DFT results

According to HSE06 at r²SCAN's lattice, a N–Te defect pair (N$_{\mathrm{P}}$–Te$_{\mathrm{P}}$) in zinc-blende GaP (defect charge +1, Cs point symmetry) has an average distance between the defect N and its 4 neighbouring Ga atoms in a supercell of 64 lattice sites sampled at a single k-point of 2.051 Å.